Simulation summary

Ag$_3$In$_3$SnSb (space group Pm), +2.4% biaxial strain in the (010) plane by DFT (PBE) => mean in-plane stress, positive in tension 0.814 GPa
Fe2Si3 (space group P-4c2), +2.25% biaxial strain in the (001) plane by DFT (PBEsol) => mean in-plane stress, positive in tension 8.765 GPa
4H-zinc sulfide (space group P6$_3$mc), -3% biaxial strain in the (0001) plane by revPBE+D3(BJ) (remark: doubtful) => mean in-plane stress, positive in tension -4.969 GPa
Ge4STe3 (space group Pm), +4.5% biaxial strain in the (010) plane, other dimensions held by DFT-LDA => mean in-plane stress, positive in tension 2.722 GPa
GaAlSb$_2$ (space group C2/m), +1% biaxial strain in the (001) plane by DFT (PBE) => mean in-plane stress, positive in tension 1.124 GPa
Ba4Nb2O9 (space group P63/m), +2.4% biaxial strain in the (0001) plane, other dimensions held by DFT (PBEsol) => mean in-plane stress, positive in tension 4.586 GPa
orthorhombic samarium barium copper oxide, +2.4% biaxial strain in the (001) plane by MACE-MPA-0 (machine-learned potential) => mean in-plane stress, positive in tension 5.745 GPa
SiGe (space group Cm), +3.6% biaxial strain in the (001) plane, other dimensions held by DFT (PBEsol) => mean in-plane stress, positive in tension 6.072 GPa
Sn$_2$GeSeTe$_2$ (space group P$\bar{3}$m1), +1.6% biaxial strain in the (0001) plane by BLYP => mean in-plane stress, positive in tension 1.045 GPa
monoclinic hafnium oxide (space group P2$_1$/c), -3% biaxial strain in the (001) plane by DFT (PBEsol) => mean in-plane stress, positive in tension -13.26 GPa
HfZrGe$_2$O$_8$ (space group I$\bar{4}$), +2% biaxial strain in the (001) plane by DFT (PBE) => mean in-plane stress, positive in tension 8.248 GPa
Ge$_3$Si$_3$N$_8$ (space group C2), -2% biaxial strain in the (100) plane by DFT (PBEsol) => mean in-plane stress, positive in tension -5.710 GPa
AgCuO2 (space group C2/m), -2% biaxial strain in the (001) plane by DFT (PBE) (remark: doubtful) => mean in-plane stress, positive in tension -2.493 GPa
CdZn$_9$ (space group Amm2), -1.5% biaxial strain in the (001) plane by r2SCAN meta-GGA => mean in-plane stress, positive in tension -0.433 GPa
PdAuSn$_8$ (space group C222), +2% biaxial strain in the (001) plane, other dimensions held by DFT (PBE) => mean in-plane stress, positive in tension 2.024 GPa
half-Heusler titanium cobalt antimonide (space group F$\bar{4}$3m), -1% biaxial strain in the (111) plane by revPBE (remark: doubtful) => mean in-plane stress, positive in tension -2.391 GPa
Lu$_2$TaNbO$_8$ (space group P2), -2.4% biaxial strain in the (010) plane by DFT (PBE) => mean in-plane stress, positive in tension -8.081 GPa
Cu$_4$Mn$_4$PAs$_3$ (space group Amm2), +2% biaxial strain in the (001) plane by DFT (PBEsol) (remark: not the ground state; doubtful) => mean in-plane stress, positive in tension 2.177 GPa
Sr$_2$ZnMoO$_6$ (space group Fm$\bar{3}$m), -3% biaxial strain in the (110) plane, other dimensions held by DFT (PBE) => mean in-plane stress, positive in tension -11.10 GPa
LiAgGa$_2$S$_4$ (space group I$\bar{4}$2m), +2.4% biaxial strain in the (001) plane by DFT (PBEsol) => mean in-plane stress, positive in tension 1.868 GPa
RhCuAl$_2$ (space group P4mm), +1% biaxial strain in the (001) plane by DFT (PBE) (remark: doubtful) => mean in-plane stress, positive in tension 2.104 GPa
germanium nitride (space group I$\bar{4}$3d), -2.25% biaxial strain in the (110) plane by DFT (PBE) => mean in-plane stress, positive in tension -9.325 GPa
Co$_2$CuAl$_2$ (space group R$\bar{3}$m), -1.2% biaxial strain in the (0001) plane by DFT (PBE) (remark: doubtful) => mean in-plane stress, positive in tension -3.528 GPa
Cu$_3$TaTe$_3$Se (space group R3m), +2.4% biaxial strain in the (10-10) plane by DFT (PBEsol) (remark: doubtful) => mean in-plane stress, positive in tension 1.702 GPa
brannerite-type ZnV2O6 (space group C2/m), -2.4% biaxial strain in the (001) plane by r2SCAN meta-GGA => mean in-plane stress, positive in tension -4.845 GPa
anatase titanium dioxide, +1.5% biaxial strain in the (001) plane, other dimensions held by DFT (PBEsol) => mean in-plane stress, positive in tension 7.006 GPa
Ag2CuSn (space group P21/m), +2.4% biaxial strain in the (001) plane, other dimensions held by DFT (PBE) => mean in-plane stress, positive in tension 3.799 GPa
Al1 Ga2 In1 Sb4 (space group Pm), (001) biaxial strain, ε = -1.6% by DFT (PBE) (remark: doubtful: the k-mesh, or the interpolation on it, may be too coarse) => mean in-plane stress, positive in tension -1.504 GPa
GeSiO$_4$ (space group C2), -1.6% biaxial strain in the (001) plane by rigid-ion Morse (force field) => mean in-plane stress, positive in tension -1.438 GPa
Pb$_2$NbTiO$_6$ (space group P4/mmm), +3.6% biaxial strain in the (110) plane, other dimensions held by DFT-LDA => mean in-plane stress, positive in tension 13.57 GPa
SnGe$_7$ (space group P3m1), +1.5% biaxial strain in the (0001) plane by DFT (PBEsol) => mean in-plane stress, positive in tension 2.045 GPa
cubic cesium tin iodide, -2.4% biaxial strain in the (111) plane by DFT (PBEsol) => mean in-plane stress, positive in tension -0.469 GPa